Simulation summary

Crystal & Symmetry & Functional & Result \\
\hline
Rb2SrPbF6 & Fm-3m & DFT (r2SCAN) & V_zz at the Rb nucleus 0.00 ×10²¹ V/m²; V_zz at the Sr nucleus 0.00 ×10²¹ V/m²; V_zz at the Pb nucleus 0.00 ×10²¹ V/m²; V_zz at the F nucleus 0.84 ×10²¹ V/m²; F quadrupolar asymmetry parameter η_Q 0.00 \\
Sr2TmReO6 & Fm-3m & DFT (r2SCAN) & absorption cross section per unit volume of a small sphere in water from 400 to 700 nm 0.15 μm²/μm³; absorption cross section per unit volume of a small sphere in water from 700 to 1350 nm 2.0 μm²/μm³ \\
AgGa2Al3 & C2/m & DFT (r2SCAN) & second-order elastic constant C11 84.8 GPa; second-order elastic constant C12 59.3 GPa; second-order elastic constant C13 90.9 GPa; second-order elastic constant C22 88.1 GPa; second-order elastic constant C23 91.9 GPa; second-order elastic constant C33 94.9 GPa \\
Cs2VF6 & Cmcm & r²SCAN+U & average volume per atom 18 Å^3/atom \\
HgOsBr6 & C2/c & r²SCAN+rVV10 & m_e* (3° from c*) 3.7 m_0; effective electron mass in the b direction 3.9 m_0; electron effective mass at 3° from the a axis 5.7 m_0 \\
Ni4Rh4Cu & I4/mmm & DFT (r2SCAN) & incompressibility 217 GPa \\
Li2CdFeF6 & P1 & r²SCAN+U & saturation magnetization 0.41 T \\
Nd3NS3 & Pnma & DFT (r2SCAN) & second-order elastic constant C11 85.0 GPa; second-order elastic constant C12 50.1 GPa; second-order elastic constant C13 29.5 GPa; second-order elastic constant C22 143 GPa; second-order elastic constant C23 49.8 GPa; second-order elastic constant C33 87.0 GPa \\